Simulation summary

Ta-Nb-Ru-Ir compound TaNbRu₂Ir₄ (Pmm2), on the lattice of TaNbRu2Co4 by DFT (PBEsol) => density of states N(E) averaged over approximately EF ± 0.2 eV 0.529 states/eV per atom
V2IrRh (Cmmm) by HSE06 hybrid DFT => calculated bandgap energy 0.00 eV
Sc3PtZn2 (P-3m1) by PET-OMat-S (machine-learned potential) => lowest optical-branch frequency at the BZ center (negative for an imaginary mode) 63.61 1/cm
Ta-W-Al compound Ta₂WAl (P4/mmm) by HSE06 hybrid DFT => density of states N(E) averaged over approximately EF ± 0.2 eV 0.356 states/eV per atom, mean Fermi speed 4.756 10⁵ m/s